First-principles data

- Co solute at the (213̄1) twin boundary in hexagonal close-packed Ru, ground-state solute position, one solute per 0.93 nm² of boundary: DFT-r2SCAN shortest Co-Ru distance from the solute 2.33 Å, QTAIM charge of the Co solute 0.16 e, atomic magnetic moment of the Co solute, Hirshfeld partitioning 1.57 Bohr magnetons, site volume of the Co solute from Voronoi tessellation 13.2 Å3
- a-SiO₂ with an OH site density of 4.1 sites/nm², reaction O-H* + TiCl4 → O-TiCl3* + HCl at a full inhibitor layer of acetic acid (bound by AcOH + OH* → C2H3O2* + H2O; 3.4 per nm²), less one molecule per cell,, A = 1.45 nm² per cell: HSE06-D3(BJ)//r²SCAN+rVV10 (remark: not checked against measurements; one patch of a glass that a learned potential made; the slab has a lower form) ΔETS (vs. separated reactants) 0.07 eV, surface reaction barrier starting from the adsorbed state 0.90 eV, reaction energy before product desorption, relative to the separated reactants -0.62 eV, ΔE_rxn (separated reactants → separated products) -0.25 eV
- the aqueous cleavage of the In-P bond of In(OH)2(H2O)-PH2 (a cluster model of InP) by HF2⁻, 3 further explicit waters, etchant at 1 mol/L, a path on which the metal first binds the new group: ωB97M-V/SMD//B3LYP-D4 (remark: this method missed its lab check; the metal has fewer neighbors than in many solids, so may react far more easily than its film; the metal may hold too few waters; ωB97M-V's barriers on metals are below measured ones) Gibbs free energy barrier at 25 °C (largest rise from the reactants or any preceding minimum, including off-path minima) 79.3 kJ mol⁻¹, common logarithm of the transition-state theory (TST) rate per bond per second in 1 molar etchant at 25 °C -1.1
- a-InGaZnO₄, O atom (bonded to 2 In and 2 Zn; 3.23 Å from the defect) at interstitial H (charge -1; as a hydroxyl; nearest metals Ga at 2.4 Å, In at 2.5 Å, In at 2.7 Å, In at 2.9 Å and In at 3.1 Å): LAK on r²SCAN geometries (remark: such values missed their lab check; a learned potential made the glass; metals trap two of the electrons, and in HSE06 such forms are almost never as stable as charge +1; includes a lasting rearrangement of the glass; the sign means little, as η is near 1) NQCC C_Q for ¹⁷O 0.86 MHz
- the gas-phase dissociative electron attachment e⁻ + P(O)H2 → P(O)H⁻ + H: r²SCAN-D4//ωB97X-D3(BJ) (remark: not checked against measurements) thermodynamic threshold (T = 0 K) 1.05 eV
- SiHCl₃ adsorbate on a bare α-Al₂O₃(0001) slab, molecular adsorption, coverage 0.73 nm⁻²: r²SCAN+rVV10 (remark: at best metastable, as a reacted form is lower in r2SCAN+rVV10; a bond of the surface opens) Q_Bader(adsorbate), net -0.03 e, vacuum-level change caused by the adsorbate 0.32 eV
- Mo(cyclo[CCHCHCHCH]) adsorbed on Mo(111): r²SCAN+rVV10//rev-vdW-DF2 (remark: the same calculation in rev-vdW-DF2 missed its lab check) formation energy relative to Mo(s), CH₄(g) and H₂(g) 4.67 eV
- Al(acetylacetonate)(CH₃)₂/CoAl(110) (Al/Co-terminated), acac: acetylacetonate: RPBE//rev-vdW-DF2 (remark: the same calculation in rev-vdW-DF2 missed its lab check) adsorption energy, with more negative values meaning stronger binding 0.51 eV, formation energy relative to Al(s), CH₄(g), H₂O(g) and H₂(g) 6.30 eV
- nickel monoaluminide [Pm3̄m], unsupported 1.21-nm-thick nanosheet with (110) faces, made, thickness: 6 atomic layers, adsorbate: F (ordered, top side only), coverage: 8.6 atoms/nm²: DFT-r2SCAN relaxed interlayer distance between layers 1 and 2 from the top 2.062 Å, relaxed interlayer distance between layers 2 and 3 from the top 2.030 Å, relaxed interlayer distance between layers 3 and 4 from the top 2.033 Å
- bare WC(0001), ending in W versus methylated amorphous SiO2 (a model of SiOCH), with 2.8 Si-CH3 and 1.4 OH per nm², initial uptake of bis(ethylcyclopentadienyl)ruthenium after the inhibitor aniline (100 Pa; a layer with a one-molecule gap in each cell wherever it stays), partial pressure of the precursor: 10 Pa: transition-state theory on rev-vdW-DF2//r²SCAN+rVV10 (no better than guessing on published processes) (remark: this method missed its lab check on sticking probabilities; first steps on ideal surfaces, not a film's selectivity; one patch of a glass that a learned potential made; the limits are for a further step that takes 1 s or no time; the slab may have a lower form; this approach missed its lab check on selectivity; uptake on SiOCH is rough; uptake on WC(0001) may be too high) lower limit of lg(r_WC(0001)/r_SiOCH) at 150 °C 19.1, upper end of the estimated range of log10 of the WC(0001)-to-SiOCH uptake rate ratio at 150 °C 22.0
- initially bare monoclinic HfO2(-111), after adsorbing 10.7 HCl per nm², reaction HCl(g) → HCl(surface, split or whole), 1.31 nm² cell: r²SCAN+rVV10 (remark: not checked against measurements; a rebuilt layer, which a real surface needn't reach) mean differential reaction energy over the range from zero to this coverage -1.12 eV, average reaction energy from 6.9 per nm² to this coverage -0.36 eV
- the gas-phase reaction Hf(OiPr)4 → Hf(OH)(OiPr)3 + propene: ωB97M(2)//PBE0-D3(BJ) (remark: not checked against measurements) enthalpy of activation, ΔH‡, at T = 298 K for one step 266.7 kJ mol⁻¹
- NEt3 adsorbed on Si(100)-(2×1), with one H on each dimer atom, coverage 0.85 per nm², intact: rev-vdW-DF2//r²SCAN+rVV10 (remark: not checked against measurements) Ead (negative values indicate attraction to the surface) -0.40 eV
- breaking of the W-O bond in a cluster model of WO₃, WO₂(OH)-OWO₂OH, on reaction with Cl⁻ in the aqueous phase, pathway with the entering group first bound to the metal, at 1 M etchant with 3 more explicit waters: PBE0-D3(BJ)/SMD//B3LYP-D4 (remark: this method missed its lab check; includes the metal's uptake of water; the metal may hold too few waters; forms with a further bridge, which can be much lower, were left out) ΔG(separated reactants → reactant complex) at 25 °C -34.1 kJ mol⁻¹, relative Gibbs energy of TS1 (W-Cl formation, 25 °C, separated reactants taken as zero) -11.3 kJ mol⁻¹, free energy of intermediate 1 (bond not yet cleaved, new ligand other than water bound to the metal) at 25 °C with respect to the separated reactants -34.8 kJ mol⁻¹, ΔG of TS2 vs. separated reactants (H transfer, 25 °C) -3.8 kJ mol⁻¹, ΔG of the second intermediate vs. separated reactants (bond intact, new ligand other than H2O on the metal, 25 °C) -2.3 kJ mol⁻¹, Gibbs energy ΔG of the W–O bond-breaking transition state TS3 at 25 °C referenced to infinitely separated reactants 4.4 kJ mol⁻¹
- reaction Rh(C2H4)2(Cp)* → Rh(C2H4)(Cp)* + C2H4* on Rh(111) precovered with 5.7 NH per nm², in-plane cell area 1.57 nm²: harmonic transition-state theory on r²SCAN+rVV10//rev-vdW-DF2 (remark: the same calculation in rev-vdW-DF2 missed its lab check on clean surfaces' barriers; the slab's lower magnetic state isn't used; may be too fast, as any rise to the separated fragments isn't counted) log10 of the forward rate constant in s⁻¹ at 200 °C -2.5, log10 of the forward rate constant in s⁻¹ at 300 °C 0.5, log10 of the forward rate constant in s⁻¹ at 400 °C 2.7, log10 of the reactive uptake coefficient at 300 °C, excluding site blocking by the layer -8.3
- gas-phase conversion of HfI₄ to Hf(CH₃O)I₃ via protonolysis by CH₃OH with release of HI: ωB97X-D3(BJ) Hf–I bond distance (reacting bond, first reactant) 2.64 Å, Mayer bond order of the reacting Hf-I bond in the first reactant 1.26, Hirshfeld stockholder charge of the first reactant's hafnium atom 0.39 e, separation between the H and O atoms of the second reactant's reacting bond 0.96 Å, BO_Mayer(H–O) of the reacting bond in reactant 2 0.98